First-principles data

According to DFT-r2SCAN, MgHg2MnTe4 (P-4m2) (remark: not the ground state) has a frequency of the lowest Γ-point optical mode (negative values denote imaginary frequencies) of 22.04 cm-1.
According to DFT-r2SCAN, RbScTe2 (P6_3/mmc) (biaxially strained by +1.6% in the (0001) plane) has a frequency of the lowest Γ-point optical mode (negative values denote imaginary frequencies) of 31.51 cm-1, a mean high-frequency relative permittivity of 6.776 and an orientationally averaged refractive index in the long-wavelength limit of 2.603.
According to PET-MAD-S 1.6 (machine-learned potential), Rb2PoCl6 (Fm-3m) has a bulk elastic modulus of 15 GPa.
According to HSE06+BSE, calcium dioxide (Cmcm) (biaxially strained by +3% in the (001) plane) has an Eb (lowest direct exciton) of 2.676 eV.